Calculated properties

amorphous In-Ga-Zn oxide (In:Ga:Zn = 4:1:1), Ga atom (bonded to 4 O; to 5 O without the defect; 2.85 Å from the defect) at interstitial H (charge +1; as a hydroxyl; nearest metals Ga at 2.4 Å, In at 2.7 Å, In at 2.7 Å, Ga at 2.9 Å and Ga at 3.1 Å) / r²SCAN (remark: not checked against measurements; a learned potential made the glass; without the cell's charged background, about 0.2 eV higher per unit of positive charge; with the core hole its sign may differ) / initial-state Ga 1s core-level binding energy shift relative to the Ga average in the defect-free film -0.09 eV / change in the atom's initial-state Ga 1s binding energy on introducing the defect 0.07 eV
Ru(dmbd)(CO)3 adsorbed on Ru(0001) precovered with 7.5 H per nm², 1.59 nm² cell, dmbd: 2,3-dimethylbutadiene / r2SCAN+rVV10//rev-vdW-DF2 (remark: the same calculation in rev-vdW-DF2 missed its lab check on clean surfaces; a ligand is bound by another atom than usual) / adsorbate binding energy (negative = attractive) -4.10 eV
OH-terminated α-cristobalite SiO2(101) bearing 4.9 single Si–OH groups per square nanometer, O atom (in Cl3H3HfO4Ta; bonded to Ta and Hf; accepting an H bond from O) of the adsorbed product of the step Ta-O-H* + HfCl4 → Ta-O-HfCl3* + HCl (earlier: TaCl5 binds at O-H and loses Cl as HCl, then H2O replaces the grafted group's Cl with OH, releasing HCl (four times)), 0.61 nm⁻² coverage / PBEsol ΔSCF on r2SCAN+rVV10 geometries (remark: not checked against measurements; the product may have lower forms) / EB(O 1s) − EB(O 1s of O bonded to 2 H in gas-phase H2O) -3.39 eV
gaseous SiMe3(NC4H8), name: trimethyl(pyrrolidino)silane / ωB97X-D3(BJ) / ZPE correction 6.312 eV
Rh3Tl2S2 [R-3m], r2SCAN structure / HSE / Fermi velocity averaged over the Fermi surface 4.44 ×10⁵ m/s
Si–Si hydrolysis of Si(SiH3)2(OH)-SiH3 (silicon cluster model, aqueous, HF-assisted), with 3 extra explicit water molecules and 1 M etchant, via an associative route / B3LYP-D4/C-PCM (remark: this method missed its lab check) / free-energy increase ΔG at 25 °C between the two states identified by ωB97M-V as setting the barrier 133.7 kJ mol⁻¹
α-Al2O3 [R-3c], C on O's site next to Cl on O's site, charge +1 / r²SCAN (remark: such values missed their lab check) / initial-state chemical shift of the oxygen 1s binding energy for one atom 3.3 Å from the centre of the defect, referenced to the perfect lattice 0.10 eV / ΔEB(O 1s) relative to the perfect crystal (initial state, mean of 2 atoms 3.6 Å from the defect centre) 0.66 eV / initial-state chemical shift of the oxygen 1s binding energy for one atom 3.7 Å from the centre of the defect, referenced to the perfect lattice 0.36 eV / initial-state chemical shift of the oxygen 1s binding energy for one atom 3.9 Å from the centre of the defect, referenced to the perfect lattice 0.71 eV / initial-state chemical shift of the oxygen 1s binding energy for one atom 4.0 Å from the centre of the defect, referenced to the perfect lattice 0.63 eV / initial-state chemical shift of the oxygen 1s binding energy for one atom 4.5 Å from the centre of the defect, referenced to the perfect lattice 0.62 eV
a-HfO2 with a surface OH coverage of 6.7 per nm², tetrakis(tert-butoxo)hafnium adsorbed on a full inhibitor layer of butanethiol (bound by BuSH + OH* → C4H9S* + H2O; 3.3 per nm²), less one molecule per cell,, lateral cell area 1.19 nm², under 10 Pa of gas / transition-state theory on r2SCAN+rVV10 (remark: not checked against measurements; crowded by its periodic images; one patch of a glass that a learned potential made; with estimated vibrations) / log10 of the equilibrium fractional coverage by the intact molecule at 250 °C, ignoring reactions -8.0
gaseous VO(OMe)2, name: dimethoxooxovanadium / r2SCAN-D4//ωB97X-D3(BJ) (remark: not checked against measurements) / VIE 7.99 eV / IE_ad 7.77 eV / electron affinity (vertical) 0.51 eV / adiabatic electron affinity EA_ad 0.90 eV / vertical photodetachment energy of the anion 1.41 eV
PH* → H* + P* on Ir(111) / r2SCAN+rVV10//rev-vdW-DF2 (remark: not checked against measurements) / surface reaction energy ΔE, each adsorbate in its own cell -0.56 eV
heavily doped GaAs (F-43m) with 3.12% substitution of Ga by Sn ([Sn] = 6.9×10²⁰ cm⁻³), periodic dopants in charge state q = 0, undoped lattice parameters from r2SCAN, w/o SOC / TASK on r2SCAN geometries (remark: the same calculation in HSE06 missed its lab check; the sampled k-points may miss some valleys) / Fermi level position with respect to the valence band edge (EF − Ev) 2.072 eV / upward shift of the absorption onset energy 0.594 eV
dissociation step *CHC(C)O → *CCO + *CH on O/Rh(211) with 16.9 O atoms per nm² already on the surface, supercell area of 1.07 nm² / rev-vdW-DF2 (remark: the layer has a lower arrangement that the search missed; the surface itself rearranges; the layer rearranges into a higher form than its reference, and a lower one may exist; may include a further rebuilding of the surface; the layer is metastable) / r‡(C–C), breaking bond 1.95 Å / magnitude of the imaginary frequency at the transition state in the rigid-slab approximation 349 cm⁻¹ / net adsorbate charge at the transition state from Bader analysis -0.46 e / zero-point vibrational energy correction to the forward reaction barrier -0.09 eV
In2RuLi [Fm-3m] / RPBE (remark: not checked against measurements) / Fermi surface area (both spin channels included) 29.5 Å⁻² / Fermi velocity averaged over the Fermi surface 6.85 ×10⁵ m/s / density of states at the Fermi level 0.527 states/(eV atom)
o-HfO2 (Pca21) with 6.25 cation % Al filled layer by layer into adjacent cation planes stacked along [001] and compensating vacancies at 1.56% of the O positions, relaxed lattice, Hf30Al2O63 simulation cell / GGA-PBEsol / εr^S (static, mean) 22.4 / εaa(0) at fixed strain, a being the long axis 19.9 / constant-strain static dielectric constant, b-axis component 24.3 / κ along the polar axis c (static, fixed strain) 23.1
amorphous InGaZnO4 with 6.9 OH per nm², surface O atom (bonded to Ga, and to Ti of the adsorbate; 0.5 Å below the adsorbate-free surface's top heavy atom) beside the adsorbed product of the step O-H* + TiCl4 → O-TiCl3* + HCl, coverage 0.86 per nm² / r2SCAN on r2SCAN+rVV10 geometries (remark: one small patch, and a learned potential made the glass; the surface is metastable, as it has a lower form; the product may have lower forms) / net Bader charge of the oxygen atom in the ground state -1.07 e / net Bader charge of the core-ionized oxygen atom, core-hole charge included -0.68 e
amorphous mixed oxide of indium, gallium and zinc in the atomic proportions 1:3:2, Zn atom (with a share of the trapped electrons; neighbours O at 1.98, 1.99 and 2.02 Å; nearest metal Ga at 2.36 Å; 4.23 Å from the defect) at an O vacancy holding one H (charge -1; as H on metal; the missing O was bonded to 2 In, 1 Ga and 1 Zn; nearest metals Ga at 1.8 Å, In at 1.9 Å, Zn at 2.6 Å, In at 3.0 Å and Ga at 3.6 Å) / LAK ΔSCF on r2SCAN geometries (remark: not checked against measurements; a learned potential made the glass; it may ionize in a larger cell; metals trap two of the electrons, and in HSE06 such forms are almost never as stable as charge +1; without the cell's charged background, about 0.2 eV higher per unit of positive charge) / ΔEB(Zn 2p) with respect to the pristine-film Zn average -0.91 eV
HfO2 on Si(001) with an interfacial SiO2 layer, O atom (bonded to 1 Si at 1.66 Å and 1 Hf at 1.99 Å with an angle of 130°; 2.7 Å from the defect's centre; 2.6 Å into the amorphous SiO2 from the SiO2/HfO2 interface nearest the channel's lower face) at an O vacancy (charge 0; 2.2 Å into the amorphous SiO2 from the Si/SiO2 interface at the channel's lower face) in a stack / HSE (remark: one small model of the interface) / IAO partial charge on O in the ground state -0.85 e
bare Cu(100), Si atom (in SiH2; bonded to 2 H, and to 4 Cu of the surface) of reacted SiH4 (split into SiH2 (on Cu) and 2 × H (on Cu)), coverage 0.99 per nm² / r2SCAN ΔSCF on r2SCAN+rVV10 geometries (remark: not checked against measurements; other products may be lower) / Si 2p3/2 CLS relative to Si coordinated to 4 H in an isolated SiH4 molecule, with the pre-adsorption surface work function added -2.47 eV / initial-state Si 2p3/2 binding energy shift (vs. Si bound to 4 H in gaseous SiH4, work function of the adsorbate-free surface added) 1.26 eV / core-hole screening part of ΔEB(Si 2p3/2) relative to Si coordinated by 4 H in SiH4(g), with the adsorbate-free work function Φ added -3.73 eV
isolated system of one neutral aluminum atom and one neutral nickel atom, lowest-energy electronic solution found, vs. two non-interacting atoms / scalar-relativistic PBE0 (remark: not checked against measurements) / interaction energy ΔE_int at 1.8 Å -0.658 eV / interaction energy ΔE_int at 2 Å -1.690 eV
bare NiAl(110) following oxygen adsorption, 4.3 × 10¹⁴ cm⁻² O added, removal of one surface atom as Ni(g), 0.92 nm² supercell / RPBE//r2SCAN+rVV10 (remark: not checked against measurements; an upper bound) / lowest removal energy found among the sites, with any ligands supplied by the surface 4.79 eV
4H-SiC [P63mc], vacant C lattice site, defects of charge +2 on quasi-cubic C sites of the 4H lattice, mean over crystal directions, ignoring scattering by free carriers / HSE06 (partly with r2SCAN force constants) + T-matrix and Boltzmann transport (remark: the same calculation in r2SCAN missed its lab check on dopants that give free carriers; the defect's scattering is probably a little low; rough, as it's largely extrapolated to long waves; from a small supercell, whose images affect the defect strongly; a lower structure may have been missed; this charge state may not be the stable one) / lattice thermal conductivity at 300 K for a defect concentration of 1 × 10²¹ cm⁻³ 77.2 W m⁻¹ K⁻¹
amorphous mixed oxide of indium, gallium and zinc in the atomic proportions 2:2:1, In atom (neighbours O at 2.12, 2.15, 2.19, 2.20, 2.22 and 2.35 Å; nearest metal Zn at 2.92 Å), defect-free quenched configuration #3 / HSE06 ΔSCF on r2SCAN geometries (remark: not checked against measurements; a learned potential made the glass) / ΔEB(In 3d) with respect to the pristine-film In average -0.28 eV
SiF2 adsorbate on dimerized Si0.5Ge0.5(100), 2×1 reconstruction, every dimer atom carrying exactly one H, 0.82 intact molecules per nm² / r2SCAN+rVV10 (remark: one random arrangement of the alloy; at best metastable, as a reacted form is lower in r2SCAN+rVV10) / net charge of the adsorbed species by Bader partitioning -0.07 e / vacuum energy level shift on adsorption 0.15 eV
a-TiO2 with a surface OH coverage of 4.1 per nm², reaction O-H* + HfCp2Me2 → O-Hf(C5H5)Me2* + CpH (HfCp2Me2 = bis(cyclopentadienyl)dimethylhafnium), lateral cell area 1.46 nm², under 10 Pa of gas / transition-state theory on rev-vdW-DF2//r2SCAN+rVV10 (remark: this method missed its lab check on sticking probabilities; one patch of a glass that a learned potential made; with estimated vibrations) / log10(r_net / s⁻¹) per site at 150 °C, competing reactions neglected -4.9 / log10(r_net / s⁻¹) per site at 250 °C, competing reactions neglected -4.5 / log10(r_net / s⁻¹) per site at 350 °C, competing reactions neglected -4.1 / log10(r_net / s⁻¹) per site at 450 °C, competing reactions neglected -3.9